Simulation summary

At the r²SCAN+rVV10 level, Cr2Ti3Si2C7 (R3m) shows a net moment of 0.3 μB/atom.